First-principles data

r2SCAN+rVV10 gives the (11-1) surface of Cs2GeSe3 (C2/m) an ionization potential of 4.41 eV.

r2SCAN+rVV10 predicts that the (010) surface of AgCd2GaSe4 (Cm) has an ionization potential of 5.65 eV.

r2SCAN+rVV10 predicts that the (010) face of Rb₂LiPO₄ (Cmc2₁) has an ionization potential of 4.03 eV.

DFT-r2SCAN gives the (100) surface of Ni2TiO4 (Fd-3m) an ionization potential of 6.55 eV.

DFT-r2SCAN gives the (121) surface of orthorhombic LuFeO3 (Pnma) an ionization potential of 5.66 eV.

DFT-r2SCAN gives the (001) surface of LaTeI (Pmmn) an ionization potential of 6.26 eV.

r2SCAN+rVV10 gives the (0001) face of Rb₃Bi₂I₆Br₃ (P3̄m1) an ionization potential of 6.27 eV.

r2SCAN+rVV10 gives the (011) face of C₄P₂F₁₂ (P2₁/c) an ionization potential of 7.44 eV.

DFT-r2SCAN gives the (010) face of PdGeS (Pca2₁) an ionization potential of 5.79 eV.

r2SCAN+rVV10 predicts that the (010) face of AlTeBr (Pnnm) has an ionization potential of 6.84 eV.

DFT-r2SCAN gives the (011) face of Sm₃TaO₇ (Cmcm) (remark: 4f levels left out) an ionization potential of 5.91 eV.

r2SCAN+U+rVV10 gives the (0001) face of pyrophanite (MnTiO₃) (R3̄) an ionization potential of 4.62 eV.

r2SCAN+U gives the (011̄2) face of Mn₃WO₆ (R3̄) an ionization potential of 4.67 eV.

DFT-r2SCAN gives the (-112) surface of Hf3TiO8 (P-1) an ionization potential of 7.14 eV.

r2SCAN+rVV10 gives the (100) face of Pb₂O₃ (P2₁/c) an ionization potential of 5.66 eV.

r2SCAN+rVV10 predicts that the (110) face of zinc-blende CdTe has an ionization potential of 5.52 eV. In the lab, it shows an ionisation energy of 5.78 eV ((110) face, photothreshold).

DFT-r2SCAN predicts that the (201̄) face of Ba₁₆ZrSn₇O₃₂ (C2/m) has an ionization potential of 3.82 eV.

r2SCAN+rVV10 predicts that the (0001) surface of SbTe (P-3m1) has an ionization potential of 4.49 eV.

DFT-r2SCAN gives the (110) face of Hg₄Te₃S (P4̄m2) an ionization potential of 5.30 eV.

DFT-r2SCAN predicts that the (100) face of pyrite-type CdS₂ has an ionization potential of 5.23 eV.

DFT-r2SCAN predicts that the (110) face of orthorhombic BeSiN₂ has an ionization potential of 5.50 eV.

DFT-r2SCAN gives the (100) surface of NaTaSiO5 (C2/c) an ionization potential of 6.40 eV.

DFT-r2SCAN predicts that the (011) face of LiNbO₃ (Pnma) has an ionization potential of 7.83 eV.

r2SCAN+D4 predicts that the (010) face of Te₂SO₇ (Pmn2₁) has an ionization potential of 8.56 eV.